Computed values

[r2SCAN+rVV10 shifted to the HSE06 gap] K3Nb2S11 [C2/c]: refractive index at 589 nm (at 29° from c) = 2.49, refractive index at 589 nm (along b) = 2.49, refractive index at 589 nm (at 18° from a) = 2.70
[DFT (r2SCAN)] AlGe₃La₂Pt₄ [No. 115]: interband ε2 (3 eV) = 8.6, interband ε2 (5 eV) = 8.5
[DFT (r2SCAN)] BaNd2CoO5 [Immm]: mean field temperature without 4f moments = 289 K, Curie Weiss temperature without 4f moments = -284 K, magnon bandwidth = 52 meV, fastest magnon speed = 30 km/s, slowest magnon speed = 0.72 km/s
[r2SCAN+rVV10] demicheleite-(I) (BiIS): shear modulus = 11.5 GPa, Young's modulus = 29.4 GPa, Poisson ratio = 0.28, density = 6.59 g/cm³, hydrostatic bulk modulus = 20.8 GPa, universal anisotropy index = 1.8; vs experiment: density 6.6 g/cm³ (paraelectric phase I)
[hybrid DFT (HSE06)] K₃Se₈Tb₃Th [No. 166] (remark: 4f levels left out): computed least direct gap = 2.75 eV, computed band gap with spin-orbit coupling = 2.59 eV, computed least direct gap with spin-orbit coupling = 2.59 eV
[r2SCAN+rVV10] O₂Pa₂S₂Se [No. 166]: computed least direct gap with spin-orbit coupling = 0.61 eV
[DFT (r2SCAN)] Ga₂La₂Si [No. 63]: nearest neighbours (Ga–Ga) = 2.50 Å, nearest neighbours (Ga–Si) = 2.51 Å, nearest neighbours (La–Si) = 3.19 Å, nearest neighbours (La–Ga) = 3.21 Å
[DFT (r2SCAN)] Cu₂LaPt₃ [No. 191]: nearest neighbours (Pt–Cu) = 2.57 Å, nearest neighbours (La–Cu) = 3.14 Å